Computed values

Compound  Case  Functional  Remark  Result
amorphous In-Ga-Zn oxide (In:Ga:Zn = 5:1:6)  Zn atom (bonded to 4 O; to 5 O without the defect; 2.26 Å from the defect) at interstitial H (charge -1; as a hydroxyl; nearest metals Zn at 2.3 Å, In at 2.5 Å, Ga at 2.8 Å, In at 3.0 Å and Zn at 3.2 Å)  r²SCAN  such values missed their lab check; a learned potential made the glass; it may ionize in a larger cell; metals trap two of the electrons, and in HSE06 such forms are almost never as stable as charge +1; includes a lasting rearrangement of the glass  quadrupole coupling C_Q of ⁶⁷Zn 25.5 MHz; field-gradient asymmetry η 0.21
amorphous Ga-Zn-O with Ga:Zn = 1:5  Zn atom (bonded to 4 O at 1.92 to 2.12 Å), pristine, quenched model 6  r²SCAN  such values missed their lab check; a learned potential made the glass  quadrupole coupling C_Q of ⁶⁷Zn 26.6 MHz; field-gradient asymmetry η 0.10
amorphous InGaZnO$_{4}$ quenched at 3 K/ps  Zn atom (with a share of the trapped electrons; neighbours O at 1.98, 2.01 and 2.08 Å; nearest metal Ga at 2.50 Å; 1.42 Å from the defect) at an O vacancy with one H 2.4 Å away (charge -1; as H on metal; the missing O was bonded to 2 Ga and 1 Zn; the metals nearest to the vacant site are Zn at 1.4 Å, Ga at 1.4 Å, Ga at 2.0 Å, Zn at 3.4 Å and Zn at 3.7 Å)  HSE06 on r2SCAN geometries  such values missed their lab check; a learned potential made the glass; it may ionize in a larger cell; metals trap two of the electrons, and in HSE06 such forms are almost never as stable as charge +1  quadrupole coupling C_Q of ⁶⁷Zn -14.5 MHz; field-gradient asymmetry η 0.22
amorphous multicomponent oxide with In, Ga and Zn cations in a mole ratio of 1:2:1  Zn atom (bonded to 4 O; 3.96 Å from the defect) at an O vacancy (charge +2; the missing O was bonded to 1 In, 1 Ga and 1 Zn; nearest metals Zn at 2.5 Å, In at 2.8 Å, Ga at 2.9 Å, Ga at 3.2 Å and Zn at 3.3 Å)  r²SCAN  such values missed their lab check; a learned potential made the glass  quadrupole coupling C_Q of ⁶⁷Zn 27.3 MHz; field-gradient asymmetry η 0.26
amorphous In-Ga-Zn oxide (In:Ga:Zn = 2:3:1)  Zn atom (bonded to 4 O; 3.01 Å from the defect) at an O vacancy with one H 2.9 Å away (charge -1; as H on metal; the missing O was bonded to 1 In and 2 Ga; the metals nearest to the vacant site are Ga at 1.4 Å, Ga at 1.6 Å, In at 2.2 Å, Ga at 2.8 Å and Ga at 3.5 Å)  r²SCAN  such values missed their lab check; a learned potential made the glass; metals trap two of the electrons, and in HSE06 such forms are almost never as stable as charge +1  quadrupole coupling C_Q of ⁶⁷Zn -26.5 MHz; field-gradient asymmetry η 0.63
amorphous In-Zn-O with In:Zn = 5:1  Zn atom (bonded to 5 O; 3.68 Å from the defect) at an O vacancy holding one H (charge +1; as H on metal; the missing O was bonded to 3 In; nearest metals In at 2.0 Å, In at 2.0 Å, In at 2.2 Å, Zn at 3.3 Å and In at 3.6 Å)  HSE06 on r2SCAN geometries  such values missed their lab check; a learned potential made the glass  quadrupole coupling C_Q of ⁶⁷Zn -22.4 MHz
amorphous Ga-Zn-O with Ga:Zn = 1:2  Zn atom (bonded to 3 O; to 4 O without the defect; 2.37 Å from the defect) at an O vacancy (charge +2; the missing O was bonded to 1 Ga and 3 Zn; nearest metals Ga at 2.1 Å, Zn at 2.4 Å, Zn at 2.4 Å, Zn at 2.6 Å and Zn at 3.3 Å)  HSE06 on r2SCAN geometries  such values missed their lab check; a learned potential made the glass; includes a lasting rearrangement of the glass  quadrupole coupling C_Q of ⁶⁷Zn 60.5 MHz
amorphous multicomponent oxide with In, Ga and Zn cations in a mole ratio of 5:1:3  Zn atom (bonded to 4 O at 1.98 to 2.05 Å), pristine, quenched model 5  HSE06 on r2SCAN geometries  such values missed their lab check; a learned potential made the glass; the sign means little, as η is near 1  quadrupole coupling C_Q of ⁶⁷Zn 16.5 MHz